* thermal ALD of CoSi on Co/Si-terminated CoSi(100) from CoCl2, then Si3H8, doses: 10 Pa for 2 s then 100 Pa for 10 s, with 5 s purges: a mean-field microkinetic model on r²SCAN+rVV10//rev-vdW-DF2 (worse than guessing on published processes) (remark: this model missed its lab check; growth from the precursor alone may be false; some by-products' volatility is assumed; the slab's lower magnetic state isn't used; self-limited growth, off the film's composition) net Co GPC at 200 °C 0.26 atoms/nm², net Si GPC at 200 °C 0.52 atoms/nm², net Co GPC at 300 °C 9.2 atoms/nm², net Si GPC at 300 °C 18 atoms/nm²
* thermal ALD of CoSi2 on Si-terminated CoSi2(111) using Co(acac)3 followed by SiHCl3 and then H2, doses: 10 Pa for 2 s then 100 Pa for 10 s then 100 Pa for 10 s, with 5 s purges, acac: acetylacetonate: a mean-field microkinetic model on RPBE//rev-vdW-DF2 (worse than guessing on published processes) (remark: this model missed its lab check; growth from the precursor alone may be false; the model has no sink for the precursor's carbon, so any that stays limits growth; no growth of CoSi2; that may be false, as this functional puts deposition too far uphill) net Co GPC at 100 °C 0.00 atoms/nm², net Si GPC at 100 °C 0.00 atoms/nm², net Co GPC at 200 °C 0.00 atoms/nm², net Si GPC at 200 °C 0.00 atoms/nm², net Co GPC at 300 °C 0.00 atoms/nm², net Si GPC at 300 °C 0.00 atoms/nm²